DFT results

r2SCAN+rVV10 gives the band of the antisymmetric C-H stretch of CH2 bonded to C and O (3 modes per cell) at the reacting site after the step O-H* + Hf(OEt)4 → O-Hf(OEt)3* + EtOH on α-cristobalite SiO2(101) slab bearing 4.9 single silanols (≡Si-OH) per square nanometer of surface (A_cell = 1.6 nm²) (remark: not checked against measurements; the product may have lower forms) an out-of-plane IR intensity per cell of 9.7 km/mol.